Formula	Theory	Remark	Harmonic heat capacity (500 K) [J/(g K)]	Harmonic heat capacity (600 K) [J/(g K)]
a-B₆₈H₂₇N₅ (1.881 g/cc)	r2SCAN+rVV10	a learned potential made the glass; the alloy has partly unmixed	1.92	2.13
a-Si₀.₈₅Al₀.₁₅O₀.₇₇N₀.₇₇	r2SCAN+rVV10	a learned potential made the glass	0.968	1.04